DFT results

reaction Zr(CH3)2Cp2* → Zr(cyclo[CCHCHCHCH])(CH3)2(Cp)* + H* on Si-terminated ZrSi2(021) (axes c < a < b); optB88-vdW//rev-vdW-DF2 (remark: this method puts whole depositions too far uphill); reaction energy (each species adsorbed separately) -0.67 eV